First-principles data

With r2SCAN, we obtain for magnesium niobium oxide (MgNb2O6) in P2_1/c, No. 14 an energy relative to the Pbcn structure of 80.73 meV/atom.